Computed values

formula & space group & method & result \\
\hline
TiV$_5$Sb$_2$ & P-4m2, tetragonal & HSE06 hybrid DFT & near-Fermi-level density of states (DOS, window half-width ≈ 0.2 eV) 0.497 states/eV per atom \\
TiFePt$_2$ & Fmmm, orthorhombic & r2SCAN meta-GGA & magnetization M 0.67 μB/atom \\